[DFT-PBEsol] Cd5 Mg1 Se3 Te3 (space group P3m1), As replacing Te (next to 3 Cd and 1 Mg), 1 in every 9 substituted: substitution energy = 1.40 eV
[DFT-PBE] VFeB2 (space group Amm2), (010) surface, 6.0 Å film: magnetic moment = 0.47 μB per atom
[PBE+D3(BJ)] WVS3Te (space group Pmn21), sheet, 2 layers: calculated band gap = 0.00 eV
[DFT-PBE] Al2 Co1 Mo12 Pt1 (space group Fm3̄): density of states within about 0.4 eV of the Fermi level = 0.819 states/eV per atom, spin polarisation near the Fermi level = -7.36 %, largest spin moment on one atom = 0.604 μB, energy of mixing from Mo6PtAl and Mo6CoAl in the Pm-3 structure = -0.445 meV/atom